tetragonal Mo1 S6 W1 in P4cc, no. 103 by rev-vdW-DF2 => m$_h$* (harmonic average over directions) 0.939 m₀
monoclinic Ge3 N8 Sn3 in Pm, no. 6, neutral tin on the germanium site (site 3 of 3), 28-atom supercell, elemental reference states by PBEsol => defect formation energy 0.7 eV
Pd2SiGe in P21, (001) surface, 10.7 Å film by PBE => surface energy γ 0.6 J/m^2
orthorhombic LaScO3 in Pnma, Sr substituting for La, 1 in 8 by PBEsol => energy of substitution 3.7 eV
Hg3BiSbS2Cl8 in Cm by r²SCAN+D3(BJ) => bulk elastic modulus 29 GPa
monoclinic Te4 Ti1 Zn1 in P2/m, no. 10 by r²SCAN+SOC => near-Fermi-level density of states (DOS, window half-width ≈ 0.2 eV) 0.378 states/eV per atom
Ag2 Ge1 Li1, (110) slab, approx. thickness 9 Å, Pd instead of the outermost Ag by PBE => mean distance to the closest neighbouring atom 2.622 Å, vertical distance between the top and bottom atoms 6.923 Å, minimum distance d$_{min}$ from a substitution site to any atom in the rest of the slab 2.529 Å
NbWS3Se in P3m1 by GFN1-xTB (tight binding) => near-Fermi-level density of states (DOS, window half-width ≈ 0.4 eV) 0.538 states/eV per atom
trigonal Ta1 Ti2 W3 in P3m1, no. 156 by PBEsol => elastic tensor component C$_{33}$ 328.4 GPa, elastic tensor component C$_{44}$ 87.03 GPa, Poisson's ratio (Hill) 0.341, aggregate compressional wave velocity V$_P$ 4.806 km/s, polycrystalline transverse sound velocity 2.358 km/s, Debye temperature Θ$_D$ from the average sound velocity 313.0 K
orthorhombic As3 Ga2 In2 Sb1 in Amm2, no. 38 by LDA => average volume per atom 26 Å³ per atom
rhombohedral Mg5 S4 Se1 (11-20) in R3m, no. 160, 8.1 Å slab by HSE06 => conduction band minimum below the vacuum level 2.9 eV
monoclinic S3 Sb2 Sc2 Te3 in Cm, no. 8, isolated sheet, 1 layer thick by GLLB-SC => calculated energy gap 1.5 eV
antifluorite Ca$_2$Si (111), 8.3 Å slab by r2SCAN => ionization energy 2.9 eV
beta-Si$_3$N$_4$ (0001), 7.3 Å slab by PBE => conduction band minimum below the vacuum level 3.8 eV; vs measured: Si3N4 (amorphous): electron affinity 2.1 eV
orthorhombic Al2 As1 B2 N2 P1 in Pmm2, no. 25 by PBE+D3(BJ) => average volume per atom 14 Å³ per atom
hexagonal As1 Bi1 Ni2 in P-6m2, no. 187 by PBEsol => elastic tensor component C$_{13}$ 106.5 GPa, elastic tensor component C$_{33}$ 148.4 GPa, elastic tensor component C$_{44}$ 40.63 GPa, Poisson's ratio (Hill) 0.374, aggregate compressional wave velocity V$_P$ 4.083 km/s, polycrystalline transverse sound velocity 1.830 km/s